With DFT-r2SCAN, we obtain for SrHfO$_{3}$ (space group P4/mbm, tetragonal) a calculated band gap of 4.05 eV. Measurements on SrHfO3 (cubic perovskite, Pm-3m) find a band gap of 6.1 eV. With PET-MAD-S 1.6 (machine-learned potential), we obtain for ScZnAlO4 (space group R3m) a lowest optical phonon at the zone centre (negative if imaginary) of 96.53 cm⁻¹. With DFT-PBE, we obtain for AlGa$_{5}$P$_{6}$ (space group Cm, monoclinic) (under biaxial strain of -1% in the (100) plane) an energy relative to the unstrained cell of 2.607 meV/atom and a mean in-plane stress, positive in tension of -1.894 GPa. Calculations on Sr$_{2}$HfTiO$_{6}$ (space group I4/m, tetragonal) with MACE-MPA-0 (machine-learned potential) (remark: without LO-TO splitting) yield a top optical phonon of 795 cm⁻¹. With DFT-r2SCAN, we obtain for Rb4MnPd3F12 (space group Cmmm) a largest spin moment on one atom of 4.490 μB. Calculations on HgSnSe$_{2}$ (space group R-3m, rhombohedral) with DFT (LDA) (remark: doubtful: it includes the strain energy of another functional's geometry) yield an energy of formation of -0.26 eV per atom. With DFT-PBE, we obtain for Nd$_{2}$Fe$_{2}$Pb (space group P4/mbm, tetragonal) a volume of 23.2 Å³ per atom. Calculations on MgCd$_{4}$ZnTe$_{6}$ (space group Cm, monoclinic) (under biaxial strain of +0.5% in the (001) plane) with DFT-PBE yield a hole mass (harmonic mean over directions) of 0.191 m_e, an energy relative to the unstrained cell of 0.267 meV/atom and a mean in-plane stress, positive in tension of 0.247 GPa. Calculations on In$_{2}$PI (space group P3m1, trigonal) (pressure: 4.5 GPa) with PBE+D3(BJ) yield a density of states within about 0.4 eV of the Fermi level of 0.233 states/eV per atom. Calculations on Ti3Pt (space group Pm-3n) (+3% uniaxial strain along [111], other dimensions held) with DFT-PBE yield a mean distance to the nearest neighbour of 2.613 Å, a shortest distance from Ti to its first shell of neighbours of 2.545 Å and a longest distance from Ti to its first shell of neighbours of 3.161 Å. With DFT-PBE, we obtain for Hg2SeTe (space group R-3m) (at 1.5 GPa) a density of states within about 0.2 eV of the Fermi level of 0.581 states/eV per atom and a mean Fermi velocity of 6.347 10⁵ m/s. Calculations on Li$_{8}$HfO$_{6}$ (space group R-3, rhombohedral) (pressure: 2.5 GPa) with DFT-r2SCAN (remark: doubtful) yield a mean electron mass of 1.56 electron masses. Calculations on L10 NiCu with CHGNet 0.3.0 (machine-learned potential) yield a volume of 11.2 Å³ per atom. With DFT-PBE, we obtain for AlVRe$_{2}$ (space group F-43m, cubic) (+3% strain along [001], no Poisson relaxation) a density of states at the Fermi level of 0.940 states/eV per atom and a mean Fermi velocity of 3.700 10⁵ m/s. With PET-OMAD-S (machine-learned potential), we obtain for PbCdS$_{2}$ (space group R-3m, rhombohedral) (in the PbCdSe$_{2}$ lattice) a shear modulus (Hill average) of 12.38 GPa, a Young's modulus (Hill average) of 33.74 GPa, an elastic constant C11 of 61.85 GPa, an elastic constant C12 of 34.44 GPa, an elastic constant C13 of 25.82 GPa and an elastic constant C33 of 73.30 GPa. With PET-OMAD-S (machine-learned potential), we obtain for LiPF$_{6}$ (space group R-3, rhombohedral) (under biaxial strain of +1% in the (0001) plane) a volume of 11.5 Å³ per atom.